First-principles data

| Compound | Case | Functional | Remark | Result |
|---|---|---|---|---|
| clean TiN(100) | surface Ti atom (bonded to 5 N, and to Cl of the adsorbate; 0.1 Å below the adsorbate-free surface's top heavy atom) beside intact adsorbed SiMe3Cl, θ = 0.86 nm⁻² | RPBE ΔSCF on r2SCAN+rVV10 geometries | its lab check passed, but had no case like this; at best metastable, as a reacted form is lower | ΔE_B(Ti 2p3/2) relative to the substrate line 0.07 eV |
| clean (001)-oriented C54 TiSi2 surface | surface Ti atom (bonded to 8 Si, and to F of the adsorbate; level with the adsorbate-free surface's top heavy atom) beside intact adsorbed CHF3, θ = 0.64 nm⁻² | r2SCAN ΔSCF on r2SCAN+rVV10 geometries | its lab check passed, but had no case like this; the thin slab distorts; the surface is metastable, as it has a lower form | ΔE_B(Ti 2p3/2) relative to the substrate line 0.56 eV; Ti 2p3/2 core-level shift excluding final-state screening, relative to the same line of the substrate 0.94 eV; final-state component of the Ti 2p3/2 CLS (referenced to the substrate line) -0.38 eV |
| hydroxyl-covered anatase TiO2(001) with a terminal OH density of 4.7 × 10¹⁴ cm⁻² | surface Ti atom (bonded to 5 O, and to N of the adsorbate; 1.5 Å below the adsorbate-free surface's top heavy atom) beside the adsorbed product of the step O-H* + O-Ti(NMe2)3* → (O)2Ti(NMe2)2* + HNMe2 (earlier: Ti(NMe2)4 binds at O-H and loses NMe2 as HNMe2), θ = 0.78 nm⁻² | HSE06 ΔSCF on r2SCAN+rVV10 geometries | its lab check passed, but had no case like this; the real surface's full reconstruction is left out; the product may have lower forms; less sure, as electrons probably drifted into a level that the hole pulls down; less sure for a transition metal in a compound | ΔE_B(Ti 2p3/2) relative to the substrate line -0.50 eV |